First-principles data

Calculations on Sr2AuGa7 [P-4m2] with r2SCAN yield a mean Bader charge on strontium atoms of 1.38 e, a mean Bader charge on gold atoms of -1.03 e and a mean Bader charge on gallium atoms of -0.25 e.
With r2SCAN, we obtain for monoclinic ZnTi(BO3)2 [No. 14] a mean Bader charge on zinc atoms of 1.44 e, a mean Bader charge on titanium atoms of 2.42 e, a mean Bader charge on boron atoms of 2.43 e and a mean Bader charge on oxygen atoms of -1.45 e.
With r2SCAN, we obtain for orthorhombic Mg2Au9Zn3 [No. 21] a mean Bader charge on magnesium atoms of 1.64 e, a mean Bader charge on gold atoms of -0.57 e and a mean Bader charge on zinc atoms of 0.62 e.
Calculations on orthorhombic KTl3Cl4 [No. 65] with r2SCAN+rVV10 yield a mean Bader charge on potassium atoms of 0.85 e, a mean Bader charge on thallium atoms of 0.72 e and a mean Bader charge on chlorine atoms of -0.76 e.
Calculations on Ca6InAl2 [Immm] with r2SCAN yield a mean Bader charge on calcium atoms of 1.19 e, a mean Bader charge on indium atoms of -2.69 e and a mean Bader charge on aluminum atoms of -2.23 e.
Calculations on Ba2PdPt3Ga4 [P-4m2] with r2SCAN yield a mean Bader charge on barium atoms of 1.30 e, a mean Bader charge on palladium atoms of -0.60 e, a mean Bader charge on platinum atoms of -1.24 e and a mean Bader charge on gallium atoms of 0.43 e.
Calculations on tetragonal Ca2NiPt4Ge3 [No. 115] with r2SCAN yield a mean Bader charge on calcium atoms of 1.45 e, a mean Bader charge on nickel atoms of 0.13 e, a mean Bader charge on platinum atoms of -1.01 e and a mean Bader charge on germanium atoms of 0.34 e.
With r2SCAN+rVV10, we obtain for hexagonal SrPt3Bi3 [No. 176] a mean Bader charge on strontium atoms of 1.44 e, a mean Bader charge on platinum atoms of -0.93 e and a mean Bader charge on bismuth atoms of 0.45 e.
With r2SCAN, we obtain for monoclinic Zr2ON2 [No. 9] a mean Bader charge on zirconium atoms of 2.45 e, a mean Bader charge on oxygen atoms of -1.40 e and a mean Bader charge on nitrogen atoms of -1.75 e.
With r2SCAN, we obtain for tetragonal ordered Mg0.5Zn0.5In [No. 123] a mean Bader charge on magnesium atoms of 1.52 e, a mean Bader charge on zinc atoms of -0.41 e and a mean Bader charge on indium atoms of -0.56 e.
With r2SCAN+rVV10, we obtain for monoclinic Rb3Mn2Se4 [No. 15] a mean Bader charge on rubidium atoms of 0.79 e, a mean Bader charge on manganese atoms of 1.08 e and a mean Bader charge on selenium atoms of -1.13 e.
Calculations on Er3Ru4Si12 [Cmce] with r2SCAN yield a mean Bader charge on erbium atoms of 1.67 e, a mean Bader charge on ruthenium atoms of -1.16 e and a mean Bader charge on silicon atoms of -0.03 e.